Crystal & System & Functional & Remark & net Bader charge of the ruthenium atom in the ground state [e] & Bader charge of Ru with the core hole (hole charge included) [e] & Initial-state Ru 3d5/2 CLS range over like atoms (max − min) [eV] \\
\hline
Ru(0001) surface with a 1/4 ML p(2×2) oxygen adlayer in hcp hollow sites & surface Ru atom (bonded to 9 Ru, and to P of the adsorbate; 1.2 Å below the adsorbate-free surface's top heavy atom; one of 2 alike) beside reacted PCl3 (split into ClP (on O and Ru) and 2 × Cl (on Ru)), coverage 0.99 × 10¹⁴ cm⁻² & r2SCAN on r2SCAN+rVV10 geometries & other products may be lower & -0.03 & -0.34 & 0.05 \\